Calculated properties

ordered Si<sub>1.5</sub>Ge<sub>1.5</sub>N<sub>4</sub> (space group R3, No. 146); SevenNet-0 (machine-learned potential); formation energy: -0.54 eV per atom
TiAlN2 (space group P3m1); GGA-PBEsol; volume: 11.2 Å³ per atom
NaNiO<sub>4</sub>Zr (space group Imma, No. 74); PBE+U; lattice constant a: 6.070 Å; lattice constant b: 6.427 Å; lattice constant c: 9.259 Å
F<sub>4</sub>KNaNi (space group Fmm2, No. 42), at 2.5 GPa; GGA-PBE; mean electron effective mass: 9.21 electron masses
AlAuSe<sub>2</sub>, 2D form; GGA-PBE (remark: doubtful); electron affinity: 4.61 eV
ordered InP<sub>0.2</sub>As<sub>0.8</sub> (space group I-4m2, No. 119); GGA-PBE; density: 5.185 g/cm³; mean distance to the nearest neighbour: 2.654 Å; lattice constant a: 4.349 Å; lattice constant c: 30.64 Å; mean distance from the In site to its 4 nearest neighbours: 2.660 Å
AlBN<sub>2</sub> (space group Cm, No. 8), +3% uniaxial strain along [010]; GGA-PBEsol; volume: 8.8 Å³ per atom
HgPbTe<sub>2</sub> (space group R3m, No. 160); r²SCAN+D3(BJ); volume: 38.2 Å³ per atom
AlCu<sub>2</sub>Ni (space group Fm-3m, No. 225), on the lattice of Cu2NiSn; r²SCAN+rVV10; density of states within about 0.2 eV of the Fermi level: 0.451 states/eV per atom; mean Fermi velocity: 7.555 10⁵ m/s; largest spin moment on one atom: 0.000 μB
Co<sub>2</sub>NiSi<sub>6</sub> (space group C2/m, No. 12), C2/m order; MACE-MPA-0 (machine-learned potential); energy relative to the Immm order: 3.476 meV/atom
HgS<sub>2</sub>Se<sub>2</sub>SiZn (space group P-4, No. 81), -3% biaxial strain in the (110) plane; GGA-PBEsol; lattice constant c: 10.99 Å; density: 5.629 g/cm³; mean distance to the nearest neighbour: 2.280 Å; shortest distance from Se to its first shell of neighbours: 2.280 Å; longest distance from Se to its first shell of neighbours: 2.617 Å; strain normal to the (110) plane: 1.590 %
ordered Mg<sub>0.2</sub>Zn<sub>0.8</sub>O (space group I-4m2, No. 119), at 2.5 GPa; GGA-PBEsol; calculated band gap: 1.02 eV [experiment: Mg0.2Zn0.8O (alloy, wurtzite, P63mc): optical gap 3.75 eV (film, 300 K, nominal composition, Mg fraction 0.1725 by EDX, Tauc plot of absorption)]
B<sub>5</sub>NP<sub>4</sub> (space group Cm, No. 8); GFN1-xTB (tight binding); hole mass (harmonic mean over directions): 0.279 m_e; shear modulus (Hill average): 141.9 GPa; Young's modulus (Hill average): 338.3 GPa; Poisson's ratio (Hill average): 0.192; Vickers hardness (empirical estimate): 21.43 GPa
cupric oxide (space group P4<sub>2</sub>/mmc, No. 131), +0.75% biaxial strain in the (001) plane; r2SCAN meta-GGA; density of states within about 0.2 eV of the Fermi level: 0.546 states/eV per atom; mean Fermi velocity: 3.003 10⁵ m/s
bismuth telluride, 2D form; GGA-PBE; ionization potential: 5.30 eV
CdO<sub>6</sub>Sc<sub>2</sub>Sn (space group P-6m2, No. 187), at 3 GPa; DFT-LDA; calculated band gap: 0.00 eV
barium aluminum tantalate (space group P4/mmm, No. 123); GGA-PBEsol (remark: doubtful); static dielectric constant: 37.1
As<sub>2</sub>K<sub>4</sub>Zn (space group C222<sub>1</sub>, No. 20); GGA-PBEsol; formation energy: -0.41 eV per atom
ZrHf3O8 (space group P2/m); GGA-PBEsol; calculated band gap: 3.73 eV
GeHf<sub>2</sub>O<sub>6</sub> (space group Immm, No. 71); HSE06 hybrid DFT; calculated band gap: 2.32 eV
LaH2F (space group P6/mmm), -3% uniaxial strain along [11-20]; GW (G₀W₀@PBE); calculated band gap: 3.58 eV
Rb2MnSe2 (space group Ibam), +5.4% shear strain between [010] and [100]; GGA-PBE; largest spin moment on one atom: 4.136 μB; energy relative to the unstrained cell: 2.246 meV/atom; shear stress: 0.387 GPa
BiGe<sub>2</sub>SbTe<sub>5</sub> (space group P1, No. 1), P1 order with 56% unlike pairs; MACE-MPA-0 (machine-learned potential); volume: 33.3 Å³ per atom
B1 strontium sulfide, at 6 GPa; r2SCAN meta-GGA; mean electron effective mass: 0.39 electron masses